Calculations on Cd$_2$Ti$_2$P$_3$Cl$_3$ [C2/m] with PBE+D3(BJ) yield a hole eff. mass (directional harmonic avg.) of 0.741 m_0, a G$_{Hill}$ of 17.10 GPa, an aggregate Young's modulus Y (VRH) of 44.61 GPa and a Voigt-Reuss-Hill Poisson ratio ν$_{VRH}$ of 0.304.

Calculations on CdAlInTe$_4$ [I-4] (at p = 2 GPa) with HSE06@PBE yield a calculated band gap E$_g$ of 1.7 eV.